formula; symmetry; theory; average Au nearest-neighbor distance [Å]
AgAu₃C₄N₄S₄; No. 1; r2SCAN; 1.995